DFT results

* Mg2SiO4 [P-3m1], Fe substituting for Si, 1 in 6: HLE16 total spin magnetic moment of the cell 4.001 μB, largest atomic spin magnetic moment 3.442 μB
* FeCo₄Ga₃ [P4/mmm], Ni dopant on a Fe site (Ni_Fe), substitution level 1/4: r2SCAN (remark: doubtful) total spin magnetic moment of the cell 20.62 μB
* ScGa₃Al₂N₆ [R3], neutral Al vacancy (V_Al) (site 1 of 2), 48-site supercell: r2SCAN total spin magnetic moment of the cell 3 μB, largest atomic spin magnetic moment 0.543 μB
* 2H delafossite silver aluminate, Pt dopant on an Al site (Pt_Al), substitution level 1/8: r2SCAN (remark: doubtful) total spin magnetic moment of the cell 0.188 μB, largest atomic spin magnetic moment 0.086 μB
* RuRhCo [I4mm], neutral Ru vacancy, 27-atom cell: PBEsol (remark: doubtful) total spin magnetic moment of the cell 10.31 μB
* lithium nitrate (LiNO₃) [C2/c], F dopant on an O site (F_O), substitution level 1/18: PBEsol (remark: doubtful: it relaxed to a cell whose proportions differ from the given one's by over 8%) total spin magnetic moment of the cell 1 μB, largest atomic spin magnetic moment 0.317 μB
* Mg2Zn3Se2Te3 [Cm], In substituting for Zn (site 1 of 3), 1 in 9: TASK (remark: doubtful: the moment doesn't fit the electron count, so bands are partly filled on this k-mesh) total spin magnetic moment of the cell 0.884 μB, largest atomic spin magnetic moment 0.239 μB
* SrTaNO₂ [I4cm], C dopant on a N site (C_N), substitution level 1/8: r2SCAN+D3(BJ)-ATM total spin magnetic moment of the cell 1 μB, largest atomic spin magnetic moment 0.418 μB
* zinc aluminate spinel [Fd3̄m], Ni dopant on an Al site (Ni_Al), substitution level 1/16: r2SCAN+rVV10 total spin magnetic moment of the cell 1 μB, largest atomic spin magnetic moment 0.953 μB
* Ca3Y3AgS8 [R-3m], neutral Y vacancy, 30-atom cell: r2SCAN+rVV10 total spin magnetic moment of the cell 1 μB, largest atomic spin magnetic moment 0.242 μB
* Cs₂KIrF₆ [Fm3̄m], Cd dopant on an Ir site (Cd_Ir), substitution level 1/4: r2SCAN+rVV10 total spin magnetic moment of the cell 1 μB
* VMo₂S₄ [P1̄], W dopant on a Mo site (W_Mo), substitution level 1/8: PBEsol total spin magnetic moment of the cell 0.048 μB
* Ba3FeO4 [R-3c], Ga substituting for Fe, 1 in 4: PBEsol+SOC (remark: doubtful) total spin magnetic moment of the cell 10.99 μB
* Al₃P₂As [P4̄m2], neutral Al-on-As antisite (Al_As), 48-site supercell: r2SCAN+D3(BJ)-ATM (remark: doubtful: the moment doesn't fit the electron count, so bands are partly filled on this k-mesh) total spin magnetic moment of the cell 0.667 μB, largest atomic spin magnetic moment 0.127 μB
* La₃YSc₂O₉ [Cm], F dopant on an O site (F_O) (site 3 of 9), substitution level 1/27: r2SCAN+D3(BJ) total spin magnetic moment of the cell 1 μB, largest atomic spin magnetic moment 0.054 μB
* Be8PO7 [Cm], far pair: PBEsol+SOC (remark: doubtful: the run may have ended in a false, metastable or unconverged electronic or spin state) total spin magnetic moment of the cell 0.405 μB, largest atomic spin magnetic moment 0.066 μB
* LuAP (LuAlO₃) [Imma], neutral Lu vacancy (V_Lu), 40-site supercell: WC total spin magnetic moment of the cell 3 μB, largest atomic spin magnetic moment 0.627 μB
* Mg₃Zn₃S₄Te₂ [P3m1], As dopant on a S site (As_S) (site 2 of 4), substitution level 1/12: PBEsol+D3(BJ) (remark: doubtful) total spin magnetic moment of the cell 0.006 μB, largest atomic spin magnetic moment 0.001 μB
* In₅GaP₂Sb₄ [Pmm2], Cd dopant on an In site (Cd_In) (site 4 of 5), substitution level 1/10: r2SCAN+D3(BJ) (remark: doubtful) total spin magnetic moment of the cell 0.111 μB, largest atomic spin magnetic moment 0.027 μB
* Ca₅Ga₂N₄ [P2₁/c], Sc dopant on a Ca site (Sc_Ca) (site 3 of 3), substitution level 1/20: HSE06 (remark: doubtful: the run may have ended in a false, metastable or unconverged electronic or spin state) total spin magnetic moment of the cell 1 μB
* melilite-type K₂CoV₂O₇, N dopant on an O site (N_O) (next to 2 V), substitution level 1/14: vdW-DF2 total spin magnetic moment of the cell 7 μB, largest atomic spin magnetic moment 2.698 μB
* Co3B2O6 [Pnnm], Fe substituting for Co (site 1 of 2), 1 in 12: PBEsol (remark: not the ground state) total spin magnetic moment of the cell 37 μB, largest atomic spin magnetic moment 3.627 μB
* wolframite-type NiMoO4 [P2/c], Bi substituting for Mo, 1 in 8: r2SCAN+rVV10 (remark: not the ground state) total spin magnetic moment of the cell 15 μB, largest atomic spin magnetic moment 1.627 μB
* cubic potassium tantalate, Ir dopant on a Ta site (Ir_Ta), substitution level 1/7: optB88-vdW total spin magnetic moment of the cell 2 μB, largest atomic spin magnetic moment 0.943 μB
* Na₂Li₂HfO₄ [C2/m], neutral Na vacancy (V_Na), 27-site supercell: LDA total spin magnetic moment of the cell 1 μB, largest atomic spin magnetic moment 0.221 μB
* HfGeSi₂O₈ [Cmm2], N dopant on an O site (N_O) (next to 1 Ge, 1 Hf and 1 Si), substitution level 1/16: r2SCAN+D3(BJ) total spin magnetic moment of the cell 1 μB, largest atomic spin magnetic moment 0.644 μB
* Mg₂Ni₃O₈ [C2/m], Cl dopant on an O site (Cl_O) (next to 1 Mg and 2 Ni), substitution level 1/16: SCAN+rVV10 total spin magnetic moment of the cell 1 μB, largest atomic spin magnetic moment 0.543 μB
* HfS₂Cl₂, Te dopant on a Cl site (Te_Cl) in a sheet, substitution level 1/12: PBEsol total spin magnetic moment of the cell 1 μB, largest atomic spin magnetic moment 0.350 μB
* Rb3KZn2Ge2 [Pm], Sr substituting for Rb (site 3 of 3), 1 in 12: PBEsol (remark: doubtful) total spin magnetic moment of the cell 0.262 μB, largest atomic spin magnetic moment 0.015 μB
* Cr₂TiTa₂C₅ [R3m], vanadium dopant on a Ti site, substitution level 1/4: r2SCAN (remark: not the ground state; doubtful: two programs disagree under PBEsol) total spin magnetic moment of the cell 18.58 μB
* Na2PbMnBr6 [R3], I substituting for Br (site 1 of 2), 1 in 18: TASK total spin magnetic moment of the cell 14.99 μB, largest atomic spin magnetic moment 4.638 μB
* CsZnAs [C2/m], Sn dopant on an As site (Sn_As), substitution level 1/12: AM05 (remark: doubtful) total spin magnetic moment of the cell 0.332 μB, largest atomic spin magnetic moment 0.167 μB